Simulation summary

With PBE, we obtain for Sc3AlN4 (I4/mmm) a lattice constant a of 4.455 Å and a lattice constant c of 8.775 Å.